First-principles data

tetragonal ordered Hf0.4Ti0.6N in I4/mmm, O_N center (next to 6 Ti), 20% O-doped by RPBE+U → density of states within about 0.4 eV of the Fermi level 0.412 states/eV per atom